Calculated properties

| Compound | Space group | Case | Theory | Mean nearest-neighbour (NN) spacing [angstrom] | Smallest first-neighbour distance of titanium [angstrom] | Distance from Ti to its farthest first-shell neighbor [angstrom] |
|---|---|---|---|---|---|---|
| WTiC | P3m1 | +2% biaxial strain in (10-10), no Poisson relaxation | DFT (r2SCAN) | 2.128 | 2.122 | 2.146 |